a 4H-SiC channel with an amorphous BeHfO<sub>3</sub> dielectric was studied in r2SCAN with hybrid band edges (remark: a learned potential made the glass; this method failed a lab check: barrier for electrons), where its conduction band offset (barrier for electrons) equals 1.177 eV.

Within r2SCAN+rVV10, P-421c Pd4S(110) on Cmc21 Si2N2O(100) is found to have a smallest cross-interface atomic separation of 2.09 Å.

Pt(111) bonded to α-cristobalite-type SiO<sub>2</sub>(101) was studied in r2SCAN+rVV10, where its metal–substrate distance equals 2.45 Å.

the tetragonal PdHg(101)/orthorhombic PtO<sub>2</sub>(110) contact was studied in r2SCAN+rVV10 with HSE06 band edges (remark: this method failed a lab check: a barrier's change between two metals on one substrate), where its E<sub>c</sub> − E<sub>F</sub> at the interface equals 0.98 eV and its E<sub>F</sub> − E<sub>v</sub> at the interface equals 1.14 eV.

R-3m Bi2Te3(0001) on P-421m BaTe3(100) was studied in r2SCAN+rVV10, where its work per unit area to separate the interface into two free surfaces equals 0.30 J/m2, its smallest cross-interface atomic separation equals 3.38 Å and its interface dipole Δ equals -0.13 eV.

CoSi<sub>2</sub>(110)/Si(110) interface with La substituted for Co (0.8·10¹⁴ at./cm²) was studied in r²SCAN (remark: another sort of site lies lower; the contact is strongly strained; an idealized interface; this method failed its lab check), where its E(solute at interface) − E(solute in bulk CoSi<sub>2</sub>) equals -2.02 eV.

Cd(0001) bonded to NaF(110) was studied in r2SCAN+rVV10 (remark: this method failed a lab check: a work of adhesion's change between two substrates), where its reversible work per unit area to separate the interface into two free surfaces equals 0.46 J/m2, its adhesion work (no more than twice the surface energy of the metal) equals 0.46 J/m2 and its wetting angle equals 90 °.

a film of cubic ZrMo<sub>2</sub>(110) on orthorhombic Ba<sub>2</sub>ZnBi<sub>2</sub>(011) was studied in r2SCAN+rVV10 (remark: this method failed a lab check: work of separation), where its work per unit area to separate the interface into two free surfaces equals 2.03 J/m2.